Computed values

| crystal | method | interface energy [J/m²] |
|---|---|---|
| lanthanum/zinc telluride (001) stack | r2SCAN | -3.18 |